Computed values

Sr16Ge3As2Te7 (No. 1)
functional: r2SCAN+rVV10
volume: 33.3 Å³ per atom

NaCu3Ti4O12 (No. 2)
functional: r2SCAN meta-GGA
energy of formation: -2.32 eV per atom